Computed values

| Crystal | Space group | Case | Functional | Result |
|---|---|---|---|---|
| 4H-lead iodide | P6₃mc, No. 186 | two-dimensional crystal, 1L | GLLB-SC | hole effective mass (harmonic mean over directions) 1.256 m_e |
| Zn₄MgS₃O₂ | Imm2, No. 44 | - | PBEsol | hole effective mass (harmonic mean over directions) 0.454 m_e; arithmetic mean of the Voigt and Reuss shear moduli 33.87 GPa; polycrystalline Young's modulus (Hill) 90.54 GPa; maximum zone-centre phonon frequency ω_max of the modelled cell 528.4 cm-1; mixing energy relative to MgZn₄O₅ and MgZn₄S₅ in the Imm2 structure 56.62 meV/atom; Voigt-Reuss-Hill Poisson ratio ν_VRH 0.336 |
| CaSr₂AsBr₃ | P4/mmm, No. 123 | - | r2SCAN | hole effective mass (harmonic mean over directions) 0.398 m_e; arithmetic mean of the Voigt and Reuss shear moduli 21.97 GPa; polycrystalline Young's modulus (Hill) 54.23 GPa; mixing energy relative to Ca₃AsBr₃ and Sr₃AsBr₃ in the Pm-3m structure 16.66 meV/atom; Voigt-Reuss-Hill Poisson ratio ν_VRH 0.234; aggregate compressional wave velocity V_P 4.099 km s⁻¹ |
| ordered Mo₀.₂₅W₀.₇₅S₂ | R3m, No. 160 | - | PBE+D3(BJ) | hole effective mass (harmonic mean over directions) 0.648 m_e |